DFT results

Compound & Space group & Functional & Remark & Result & expt. \\
\hline
CoLi$_9$Mg$_2$O$_3$ & P-3m1 & DFT-PBEsol & - & magnetic moment per atom 0.06 Bohr magnetons per atom & - \\
Au$_3$Zr$_5$ & P4/mmm & DFT-PBEsol & - & mass density 10.78 g cm⁻³; ⟨d$_{NN}$⟩ 2.929 Å; a-axis lattice constant 3.271 Å; lattice parameter c 15.06 Å; average Zr-site bond length (12 nearest neighbors) 3.095 Å & - \\
Cu4P6N12O & I-43m & DFT-PBEsol & - & calculated energy gap 0.00 eV & - \\
Al$_3$Ga$_3$N$_2$P$_4$ & P3m1 & DFT-HSE06 & - & formation energy -0.49 eV atom⁻¹ & - \\
MoPt$_8$V & P4/m & SevenNet-0 (machine-learned potential) & - & formation energy -0.35 eV atom⁻¹ & - \\
InPd$_2$Sr & R-3m & TASK & doubtful & mean magnitude of the group velocity on the Fermi surface 7.614 10⁵ m/s & - \\
VSi$_2$ (vanadium disilicide) & Pnma & MS0 & - & formation energy -0.13 eV atom⁻¹ & VSi2 (P6222): formation enthalpy = -30 kcal/mol (298 K) \\
C6Cl6 & P21/c & DD-PBE0 & - & calculated minimum direct band gap 5.771 eV & - \\